Computed values

compound; case; method; remark; result
gaseous TiF2(OH); name: difluoro(hydroxo)titanium; binary-encounter-Bethe (BEB) theory on G0W0 levels//ωB97X-D3(BJ); not checked against measurements; "total ionisation cross section σ_ion for 10 eV electrons 0.0419 Å²; total ionisation cross section σ_ion for 12 eV electrons 0.126 Å²; total ionisation cross section σ_ion for 15 eV electrons 0.474 Å²; total ionisation cross section σ_ion for 20 eV electrons 1.94 Å²; total ionisation cross section σ_ion for 30 eV electrons 4.24 Å²; total ionisation cross section σ_ion for 50 eV electrons 6.55 Å²"
gaseous Pd(hfac); name: (hexafluoroacetylacetonato)palladium; binary-encounter-Bethe (BEB) theory on Hartree-Fock orbitals with an ωB97M-V threshold; "not checked against measurements; its ionization threshold is unsure"; "total ionisation cross section σ_ion for 10 eV electrons 0.0549 Å²; total ionisation cross section σ_ion for 12 eV electrons 0.450 Å²; total ionisation cross section σ_ion for 15 eV electrons 1.40 Å²"
gaseous AsH2(NEtMe); name: (ethylmethylamino)arsine; binary-encounter-Bethe (BEB) theory on G0W0 levels//ωB97X-D3(BJ); not checked against measurements; "total ionisation cross section σ_ion for 10 eV electrons 0.254 Å²; total ionisation cross section σ_ion for 12 eV electrons 0.947 Å²; total ionisation cross section σ_ion for 15 eV electrons 2.72 Å²; total ionisation cross section σ_ion for 20 eV electrons 6.45 Å²; total ionisation cross section σ_ion for 30 eV electrons 11.7 Å²; total ionisation cross section σ_ion for 50 eV electrons 15.7 Å²"
gaseous WCl2Br3; name: tribromodichlorotungsten; binary-encounter-Bethe (BEB) theory on Hartree-Fock orbitals with an ωB97M-V threshold; "not checked against measurements; its ionization threshold is unsure"; "total ionisation cross section σ_ion for 10 eV electrons 0.110 Å²; total ionisation cross section σ_ion for 12 eV electrons 0.556 Å²; total ionisation cross section σ_ion for 15 eV electrons 3.03 Å²"
gaseous AlMe2(SiH3); name: dimethyl(silyl)aluminium; binary-encounter-Bethe (BEB) theory on G0W0 levels//ωB97X-D3(BJ); not checked against measurements; "total ionisation cross section σ_ion for 10 eV electrons 0.114 Å²; total ionisation cross section σ_ion for 12 eV electrons 0.761 Å²; total ionisation cross section σ_ion for 15 eV electrons 2.80 Å²; total ionisation cross section σ_ion for 20 eV electrons 6.70 Å²; total ionisation cross section σ_ion for 30 eV electrons 11.6 Å²; total ionisation cross section σ_ion for 50 eV electrons 14.7 Å²"
gaseous Zn(OtBu); name: (tert-butoxo)zinc; binary-encounter-Bethe (BEB) theory on G0W0 levels//ωB97X-D3(BJ); not checked against measurements; "total ionisation cross section σ_ion for 10 eV electrons 0.261 Å²; total ionisation cross section σ_ion for 12 eV electrons 0.849 Å²; total ionisation cross section σ_ion for 15 eV electrons 2.48 Å²; total ionisation cross section σ_ion for 20 eV electrons 5.99 Å²; total ionisation cross section σ_ion for 30 eV electrons 11.1 Å²; total ionisation cross section σ_ion for 50 eV electrons 15.5 Å²"
gaseous RhOBr2; name: dibromooxorhodium; binary-encounter-Bethe (BEB) theory on G0W0 levels//ωB97X-D3(BJ); not checked against measurements; "total ionisation cross section σ_ion for 10 eV electrons 0.000843 Å²; total ionisation cross section σ_ion for 12 eV electrons 0.602 Å²; total ionisation cross section σ_ion for 15 eV electrons 2.71 Å²; total ionisation cross section σ_ion for 20 eV electrons 6.17 Å²; total ionisation cross section σ_ion for 30 eV electrons 10.6 Å²; total ionisation cross section σ_ion for 50 eV electrons 14.1 Å²"
gaseous RhI4; name: rhodium tetraiodide; binary-encounter-Bethe (BEB) theory on G0W0 levels//ωB97X-D3(BJ); not checked against measurements; "total ionisation cross section σ_ion for 10 eV electrons 0.839 Å²; total ionisation cross section σ_ion for 12 eV electrons 3.75 Å²; total ionisation cross section σ_ion for 15 eV electrons 9.13 Å²; total ionisation cross section σ_ion for 20 eV electrons 15.9 Å²; total ionisation cross section σ_ion for 30 eV electrons 23.7 Å²; total ionisation cross section σ_ion for 50 eV electrons 28.0 Å²"